compound	system	functional	remark	N 1s binding energy shift relative to N bonded to 2 H and N in gas-phase N$_{2}$H$_{4}$ [eV]
p(2×2) asymmetric-dimer reconstruction of clean Si(100)	N atom (in NH2; bonded to 2 H, and to Si of the surface; one of 2 alike) of reacted N2H4 (split into 2 × NH2 (on Si)), coverage 0.85 per nm²	HSE06 ΔSCF on r2SCAN+rVV10 geometries	not checked against measurements; other products may be lower	-2.78